Computed values

r²SCAN+rVV10 predicts that monolayer GeS on WSi2(110) (remark: the sheet didn't stay whole) has a unrelaxed work of separation of 1.550 J/m², a spacing of 2.478 Å, a work function of the contact of 4.290 eV and a change of vacuum level on adding the sheet of -0.084 eV. HSE06+SOC gives the junction between ZnxCd1−xSe (x = 0.625) and MgS1−xSex (x = 0.6875), strained to InP (001) an electron barrier from the first layer into the second of 0.869 eV, a hole barrier from the first layer into the second of 0.989 eV, a computed first layer's gap of 1.795 eV and a computed second layer's gap of 3.653 eV. r²SCAN+rVV10 predicts that the anti-CdI2-structured Nb2C (01−11)/NiAl (110) interface has a work of separation of 3.30 J/m², a work of adhesion (at most twice the metal's surface energy) of 3.30 J/m², a contact angle of 49 degrees and a spacing of 2.05 Å. r²SCAN gives a NbB2 contact on Ge (001) an interface energy of 1.53 J/m². r²SCAN with HSE06 band edges predicts that a SbTi gate on a-Al2O3 (remark: a learned potential made the glass; doubtful) has a hole barrier of 4.16 eV. r²SCAN+rVV10 gives rutile IrO2 (100) on orthorhombic La3TaO7 (001) (remark: this method failed a lab check: work of separation) a work of separation of 1.91 J/m². r²SCAN gives a crystalline V3TiN4 gate on a-HfO2, with 7 O/nm² at the interface (remark: a learned potential made the glass; this method failed its lab check) an effective work function of 4.312 eV. r²SCAN+rVV10 with HSE06 band edges predicts that an α-Pa (110)/InSe (0001) (P-6m2) stack (remark: this method failed a lab check: a barrier's change between two metals on one substrate) has an electron barrier of 0.97 eV and a hole barrier of 0.13 eV. r²SCAN+rVV10 gives cubic HoTl (110) on cubic antiperovskite Ca3PN (110) a shortest distance across of 2.16 Å and an interface dipole of 2.34 eV. r²SCAN+rVV10 gives monoclinic Nb6C5 (11-1) on orthorhombic Ti6Ge5 (110) a work of separation of 3.76 J/m², a shortest distance across of 2.00 Å and a contact potential of -0.20 eV. r²SCAN+rVV10 gives Os(0001) on SiO2(101) (α-cristobalite structure) a spacing of 2.32 Å. r²SCAN with HSE06 band edges predicts that W3Sr on amorphous Al2O3 (remark: a learned potential made the glass; doubtful) has a hole barrier of 4.957 eV. r²SCAN with hybrid band edges predicts that a-Ta0.8Si0.2O1.46N0.63/GaN (remark: a learned potential made the glass; this method failed a lab check: barrier for electrons) has an electron barrier of 0.994 eV. r²SCAN+rVV10 gives the zinc blende-structured BAs (110)/Be (0001) interface (remark: this method failed its lab check) a work of separation of 1.69 J/m², a work of adhesion (at most twice the metal's surface energy) of 1.69 J/m² and a contact angle of 99 degrees. r²SCAN+rVV10 with HSE06 band edges gives the rutile-structured SnO2 (100)/Rh (001) interface an electron barrier of 0.15 eV. r²SCAN predicts that a C49-TiSi2 contact on BeTe (110) has an interface energy of 0.86 J/m².